{"compound": "La2AlO2", "space_group": "I4/mmm, no. 139", "method": "LDA", "average DOS within approximately ±0.2 eV of the Fermi level [states/eV per atom]": 0.969}
{"compound": "HfWTi2Si4", "space_group": "Pmm2, no. 25", "method": "LDA", "average DOS within approximately ±0.2 eV of the Fermi level [states/eV per atom]": 0.487}
{"compound": "CoIr2In3", "space_group": "P-3m1, no. 164", "system": "on the lattice of CoNi2In3", "method": "PBEsol+SOC", "average DOS within approximately ±0.2 eV of the Fermi level [states/eV per atom]": 0.475, "largest local magnetic moment (spin contribution) [μB]": 0.545, "highest atom-resolved orbital moment m_L in absolute value [μB]": 0.036}
{"compound": "Sc5Rh4Cu", "space_group": "P4/mmm, no. 123", "system": "+1.5% shear strain between [100] and [001]", "method": "vdW-DF-C09", "average DOS within approximately ±0.2 eV of the Fermi level [states/eV per atom]": 0.440}
{"compound": "Sc4S", "space_group": "Cmce, no. 64", "method": "PBEsol", "average DOS within approximately ±0.2 eV of the Fermi level [states/eV per atom]": 1.402}
{"compound": "SrAg4", "space_group": "I4/mmm, no. 139", "system": "+1.6% biaxial strain in the (100) plane", "method": "PBEsol", "average DOS within approximately ±0.2 eV of the Fermi level [states/eV per atom]": 0.385, "strain energy [meV per atom]": 0.811, "mean in-plane stress (negative in compression) [GPa]": 0.274}
{"compound": "3R-TaSe2", "system": "at 4 GPa", "method": "SCAN", "average DOS within approximately ±0.2 eV of the Fermi level [states/eV per atom]": 0.746, "mean carrier speed at the Fermi energy [10⁵ m/s]": 2.966}
{"compound": "Zr5S4", "space_group": "I4/m, no. 87", "system": "+1.5% biaxial strain in the (001) plane", "method": "r2SCAN-L", "average DOS within approximately ±0.2 eV of the Fermi level [states/eV per atom]": 0.745}
{"compound": "TiPtS2Te2", "space_group": "P2/m, no. 10", "method": "vdW-DF-cx", "average DOS within approximately ±0.2 eV of the Fermi level [states/eV per atom]": 0.405}
{"compound": "Hf2ZrVN4", "space_group": "Pmmm", "system": "at 6 GPa", "method": "PBEsol", "remark": "doubtful: the run may have ended in a false, metastable or unconverged electronic or spin state", "average DOS within approximately ±0.2 eV of the Fermi level [states/eV per atom]": 0.476, "largest local magnetic moment (spin contribution) [μB]": 0.000}
{"compound": "TaNi2B4", "space_group": "Immm, no. 71", "system": "at 1.5 GPa", "method": "HSE06", "average DOS within approximately ±0.2 eV of the Fermi level [states/eV per atom]": 0.251}
{"compound": "AuZn5", "space_group": "F-43m, no. 216", "method": "OFR2", "average DOS within approximately ±0.2 eV of the Fermi level [states/eV per atom]": 0.333, "relative energy E_rel (reference: Cmmm structure) [meV per atom]": 68.69}